Simulation summary

## Si dangling bond backed by two C and one N near the nitrided SiO2/4H-SiC(11-20) interface, 0.7 Å into the 4H-SiC from interface 1
TASK results
remark: one site in one model; the same calculation in HSE06 failed its lab check
transition level above valence band of 4H-SiC (+1/0): 1.03 eV
transition level above valence band of 4H-SiC (0/-1): 2.59 eV